First-principles data

harmonic transition-state theory on r2SCAN+rVV10//rev-vdW-DF2 predicts that the reaction Mo(CO)* → Mo* + CO* on Mo(321) (remark: the same calculation in rev-vdW-DF2 missed its lab check on barriers) has a log10 of the forward rate constant in s⁻¹ (200 °C) of 6.2, a log10 of the forward rate constant in s⁻¹ (300 °C) of 7.5, a log10 of the forward rate constant in s⁻¹ (400 °C) of 8.4 and a log10 of the backward rate constant in s⁻¹ (300 °C, per site at unit coverages) of 9.9.